Sc$_{2}$Cr$_{2}$Co$_{15}$ (#166) | DFT-r2SCAN | Sc 3d contribution to N(E$_{F}$) in states per eV per Sc atom: 0.53 | Cr 3d contribution to N(E$_{F}$) in states per eV per Cr atom: 0.81 | Co 3d contribution to N(E$_{F}$) in states per eV per Co atom: 0.79
Ti$_{3}$RhPd$_{2}$ (#47) | DFT-r2SCAN | Ti 3d contribution to N(E$_{F}$) in states per eV per Ti atom: 1.23 | Rh 4d contribution to N(E$_{F}$) in states per eV per Rh atom: 0.33 | Pd 4d contribution to N(E$_{F}$) in states per eV per Pd atom: 0.23
YHf$_{2}$Ga$_{4}$ (#139) | DFT-r2SCAN | Y 4d contribution to N(E$_{F}$) in states per eV per Y atom: 0.68 | Hf 5d contribution to N(E$_{F}$) in states per eV per Hf atom: 1.11 | Ga 4s contribution to N(E$_{F}$) in states per eV per Ga atom: 0.014 | Ga 4p contribution to N(E$_{F}$) in states per eV per Ga atom: 0.22
Ca$_{2}$NiPtSn$_{4}$ (#38) | DFT-r2SCAN | Ca 3d contribution to N(E$_{F}$) in states per eV per Ca atom: 0.23 | Ni 3d contribution to N(E$_{F}$) in states per eV per Ni atom: 0.39 | Pt 5d contribution to N(E$_{F}$) in states per eV per Pt atom: 0.17 | Sn 5s contribution to N(E$_{F}$) in states per eV per Sn atom: 0.070 | Sn 5p contribution to N(E$_{F}$) in states per eV per Sn atom: 0.27
Sr2Au2Al (C2/m) | DFT-r2SCAN | Sr 4d contribution to N(E$_{F}$) in states per eV per Sr atom: 0.70 | Au 5d contribution to N(E$_{F}$) in states per eV per Au atom: 0.082 | Al 3p contribution to N(E$_{F}$) in states per eV per Al atom: 0.95
SnGe$_{2}$Te$_{3}$ (#71) | r²SCAN+rVV10 | Sn 5s contribution to N(E$_{F}$) in states per eV per Sn atom: 0.001 | Sn 5p contribution to N(E$_{F}$) in states per eV per Sn atom: 0.006 | Ge 4s contribution to N(E$_{F}$) in states per eV per Ge atom: 0.00 | Ge 4p contribution to N(E$_{F}$) in states per eV per Ge atom: 0.012 | Te 5s contribution to N(E$_{F}$) in states per eV per Te atom: 0.00 | Te 5p contribution to N(E$_{F}$) in states per eV per Te atom: 0.001
Au2NbAl (P4/mmm) | DFT-r2SCAN | Au 5d contribution to N(E$_{F}$) in states per eV per Au atom: 0.13 | Nb 4d contribution to N(E$_{F}$) in states per eV per Nb atom: 1.27 | Al 3p contribution to N(E$_{F}$) in states per eV per Al atom: 0.26
Ti$_{5}$VC$_{4}$ (#12) | DFT-r2SCAN | Ti 3d contribution to N(E$_{F}$) in states per eV per Ti atom: 1.03 | V 3d contribution to N(E$_{F}$) in states per eV per V atom: 0.64 | C 2p contribution to N(E$_{F}$) in states per eV per C atom: 0.11
PrRuGe (P4/nmm) | DFT-r2SCAN | Pr 5d contribution to N(E$_{F}$) in states per eV per Pr atom: 1.02 | Ru 4d contribution to N(E$_{F}$) in states per eV per Ru atom: 0.67 | Ge 4s contribution to N(E$_{F}$) in states per eV per Ge atom: 0.010 | Ge 4p contribution to N(E$_{F}$) in states per eV per Ge atom: 0.34
LaAuInGa$_{2}$ (#44) | DFT-r2SCAN | Ga 4p contribution to N(E$_{F}$) in states per eV per Ga atom: 0.19
Pt$_{3}$B (#17) | DFT-r2SCAN | Pt 5d contribution to N(E$_{F}$) in states per eV per Pt atom: 0.47 | B 2p contribution to N(E$_{F}$) in states per eV per B atom: 0.16
Ba$_{2}$IrN (#123) | r²SCAN+rVV10 | Ba 5d contribution to N(E$_{F}$) in states per eV per Ba atom: 0.96 | Ir 5d contribution to N(E$_{F}$) in states per eV per Ir atom: 0.39 | N 2p contribution to N(E$_{F}$) in states per eV per N atom: 0.17
TiCrAlC (#186) | DFT-r2SCAN | Ti 3d contribution to N(E$_{F}$) in states per eV per Ti atom: 0.61 | Cr 3d contribution to N(E$_{F}$) in states per eV per Cr atom: 0.79 | Al 3p contribution to N(E$_{F}$) in states per eV per Al atom: 0.12 | C 2p contribution to N(E$_{F}$) in states per eV per C atom: 0.063
Sr$_{3}$Fe$_{2}$RhO$_{9}$ (#123) | r²SCAN+U | Sr 4d contribution to N(E$_{F}$) in states per eV per Sr atom: 0.015 | Fe 3d contribution to N(E$_{F}$) in states per eV per Fe atom: 0.12 | Rh 4d contribution to N(E$_{F}$) in states per eV per Rh atom: 0.88 | O 2p contribution to N(E$_{F}$) in states per eV per O atom: 0.17
FrPtTl (#12) | DFT-r2SCAN | Pt 5d contribution to N(E$_{F}$) in states per eV per Pt atom: 0.29 | Tl 6s contribution to N(E$_{F}$) in states per eV per Tl atom: 0.10 | Tl 6p contribution to N(E$_{F}$) in states per eV per Tl atom: 0.72
Mn16SiC4 (C2/m) | DFT-r2SCAN | Mn 3d contribution to N(E$_{F}$) in states per eV per Mn atom: 0.43 | Si 3p contribution to N(E$_{F}$) in states per eV per Si atom: 0.15 | C 2p contribution to N(E$_{F}$) in states per eV per C atom: 0.073
Ti2Co2PdAl5 (P4/mbm) | DFT-r2SCAN | Ti 3d contribution to N(E$_{F}$) in states per eV per Ti atom: 0.62 | Co 3d contribution to N(E$_{F}$) in states per eV per Co atom: 0.34 | Pd 4d contribution to N(E$_{F}$) in states per eV per Pd atom: 0.21 | Al 3p contribution to N(E$_{F}$) in states per eV per Al atom: 0.16
MoFe$_{2}$ Laves phase | DFT-r2SCAN | Mo 4d contribution to N(E$_{F}$) in states per eV per Mo atom: 0.83 | Fe 3d contribution to N(E$_{F}$) in states per eV per Fe atom: 0.53
PdAg$_{3}$Au$_{8}$ (#2) | DFT-r2SCAN | Pd 4d contribution to N(E$_{F}$) in states per eV per Pd atom: 0.31 | Ag 4d contribution to N(E$_{F}$) in states per eV per Ag atom: 0.045 | Au 5d contribution to N(E$_{F}$) in states per eV per Au atom: 0.081
Sr2Cu3AgAs4 (P-4m2) | DFT-r2SCAN | Sr 4d contribution to N(E$_{F}$) in states per eV per Sr atom: 0.17 | Cu 3d contribution to N(E$_{F}$) in states per eV per Cu atom: 0.23 | Ag 4d contribution to N(E$_{F}$) in states per eV per Ag atom: 0.14 | As 4s contribution to N(E$_{F}$) in states per eV per As atom: 0.026 | As 4p contribution to N(E$_{F}$) in states per eV per As atom: 0.56
Pd$_{3}$GeSe (#26) | DFT-r2SCAN | Pd 4d contribution to N(E$_{F}$) in states per eV per Pd atom: 0.36 | Ge 4s contribution to N(E$_{F}$) in states per eV per Ge atom: 0.079 | Ge 4p contribution to N(E$_{F}$) in states per eV per Ge atom: 0.49 | Se 4p contribution to N(E$_{F}$) in states per eV per Se atom: 0.63
Ag9Ge2O8I (C2/m) | DFT-r2SCAN | Ag 4d contribution to N(E$_{F}$) in states per eV per Ag atom: 0.041 | Ge 4s contribution to N(E$_{F}$) in states per eV per Ge atom: 0.001 | Ge 4p contribution to N(E$_{F}$) in states per eV per Ge atom: 0.002 | O 2p contribution to N(E$_{F}$) in states per eV per O atom: 0.032 | I 5p contribution to N(E$_{F}$) in states per eV per I atom: 0.17
Sr5CaAg2 (Immm) | DFT-r2SCAN | Sr 4d contribution to N(E$_{F}$) in states per eV per Sr atom: 0.72 | Ca 3d contribution to N(E$_{F}$) in states per eV per Ca atom: 0.58 | Ag 4d contribution to N(E$_{F}$) in states per eV per Ag atom: 0.020
Hf$_{2}$ZrTiN (#123) | DFT-r2SCAN | Hf 5d contribution to N(E$_{F}$) in states per eV per Hf atom: 0.76 | Zr 4d contribution to N(E$_{F}$) in states per eV per Zr atom: 1.62 | Ti 3d contribution to N(E$_{F}$) in states per eV per Ti atom: 0.94 | N 2p contribution to N(E$_{F}$) in states per eV per N atom: 0.035